DFT results

Calculations on molybdenum disilicide (No. 139) (C11b structure, (011)[100] shear, all other stress components relaxed) with r²SCAN yield a Mo-Si bond length (most elongated bond of this type) under a shear strain of 0% of 2.605 angstrom, a Mo-Si bond length (most elongated bond of this type) under a shear strain of 1.4% of 2.622 angstrom, a Mo-Si bond length (most elongated bond of this type) under a shear strain of 3.5% of 2.649 angstrom, a Mo-Si bond length (most elongated bond of this type) under a shear strain of 7% of 2.698 angstrom, a Mo-Si bond length (most elongated bond of this type) under a shear strain of 10.5% of 2.756 angstrom and a Mo-Si bond length (most elongated bond of this type) under a shear strain of 14% of 2.824 angstrom.